Calculated properties

* amorphous InGaZnO4 of low density (5.53 g/cm³), In atom (bonded to 5 O; 3.64 Å from the defect) at an O vacancy holding one H (charge +1; as H on metal; the missing O was bonded to 1 In and 2 Ga; nearest metals Ga at 1.8 Å, Ga at 1.8 Å, In at 2.2 Å, Zn at 3.4 Å and In at 3.4 Å): LAK on r²SCAN geometries (remark: such values missed their lab check, which had only other elements; a learned potential made the glass; the sign means little, as η is near 1) quadrupole coupling C_Q of ¹¹⁵In -190 MHz